1. Hf8N5 [P-4m2], neutral nitrogen vacancy defect (site 4 of 4), 26-atom supercell: r2SCAN mean outward displacement of first-shell atoms from the defect site 0.040 Å, maximum host-atom displacement 0.060 Å
2. Pb3ZrTi2O9 [Cm], neutral lead vacancy defect (5-fold site), 30-atom supercell: PBEsol mean outward displacement of first-shell atoms from the defect site 0.139 Å, maximum host-atom displacement 0.557 Å
3. Mo2CuAl5 [P4/mmm], neutral Cu-on-Mo antisite (next to 12 Al), 32-atom cell: PBEsol mean outward displacement of first-shell atoms from the defect site 0.001 Å, maximum host-atom displacement 0.096 Å
4. Ga3Al2AsSb4 [Cm], neutral antimony vacancy defect (site 3 of 4), 30-atom supercell: PBEsol mean outward displacement of first-shell atoms from the defect site -0.333 Å, maximum host-atom displacement 1.268 Å